When the aqueous cleavage of the Si-C bond of SiF3-CH=CH2 (a cluster model of a low-k film, as made or after a plasma) by HF (3 further explicit waters, etchant at 1 mol/L, associative path) is calculated with PBE0-D3(BJ)/SMD//B3LYP-D4 (remark: this method missed its lab check), the Gibbs free energy of association of the separated reactants into the reactant complex at 25 °C is 35.6 kJ/mol, the ΔG of the adduct intermediate with respect to the separate reactants at 25 °C is 16.1 kJ/mol, the free energy of the second transition state (Si–C bond breaking, 2 hydrogen transfers) with respect to the isolated reactants at 25 °C is 102.9 kJ/mol and the free energy of the product complex with respect to the isolated reactants at 25 °C is -67.4 kJ/mol. We ran ωB97M-V/C-PCM//B3LYP-D4 on oxidation of the Si-Si bond of cluster-model SiGe, Si(OH)3-Si(SiH3)(GeH3)2, by peracetic acid (PAA) in water (3 further explicit waters, etchant at 1 mol/L, multistep oxidation) (remark: this method missed its lab check) and found that its Gibbs free energy of association of the separated reactants into the reactant complex at 25 °C is 28.5 kJ/mol, its first transition-state free energy with respect to infinitely separated reactants (silicon–oxygen bond formation and hydrogen transfer, 25 °C) is 77.9 kJ/mol, its G_rel of the 1st intermediate (adduct, T = 25 °C, referenced to separated reactants) is 66.6 kJ/mol, its G(INT2, adduct) − G(separated reactants) at 25 °C is 53.5 kJ/mol, its relative free energy of the third TS with respect to the separated reactants, Si-O forms, Si-Si breaks, O-O breaks and H transfers, 25 °C is 80.5 kJ/mol and its free energy of the product complex with respect to the isolated reactants at 25 °C is -495.3 kJ/mol. We ran ωB97M-V/SMD//B3LYP-D4 on OH⁻-induced Ge-H bond rupture in the Ge(SiH3)3-H cluster of SiGe, with N(CH3)4⁺, in water (3 further explicit waters, etchant at 1 mol/L, its parts already together, direct path with no adduct) (remark: this method missed its lab check) and found that its Gibbs free energy of association of the separated reactants into the reactant complex at 25 °C is 29.2 kJ/mol, its G_rel of the intermediate after bond scission and attachment of a new group to the center (25 °C, reference: separated reactants) is 114.3 kJ/mol and its free energy of the product complex with respect to the isolated reactants at 25 °C is 22.8 kJ/mol. When the aqueous cleavage of the Si-Ge bond of Si(GeH3)(OH)2-GeH3 (a cluster model of SiGe) by OH⁻ (no further explicit waters, etchant at 1 mol/L, associative path) is calculated with DLPNO-CCSD(T)/CBS//B3LYP-D4 plus ωB97M-V/SMD solvation (remark: this method missed its lab check; with so few waters the separated reactants lie too high, so the etchant seems too reactive), the Gibbs free energy of association of the separated reactants into the reactant complex at 25 °C is -59.4 kJ/mol, the first transition-state free energy with respect to infinitely separated reactants (silicon–oxygen bond formation and hydrogen transfer, 25 °C) is 2.4 kJ/mol, the G_rel of the 1st intermediate (adduct, T = 25 °C, referenced to separated reactants) is -55.5 kJ/mol, the Gibbs free energy change at 25 °C from the separated reactants to the second intermediate, with the bond broken and a new group bonded to the central atom is -94.1 kJ/mol, the Gibbs free energy of TS3 (H transfer) relative to the separated reactants at 25 °C is -74.1 kJ/mol and the free energy of the product complex with respect to the isolated reactants at 25 °C is -137.3 kJ/mol.